| crystal | space group | functional | remark | energy relative to the composition-weighted average of Sr2ScTaO6 and Sr2ScNbO6 in their P4/mmm forms [meV per atom] |
|---|---|---|---|---|
| Sr4Sc2TaNbO12 | I4/mmm | optB86b-vdW | doubtful: it includes the strain energy of another functional's geometry | 0.040 |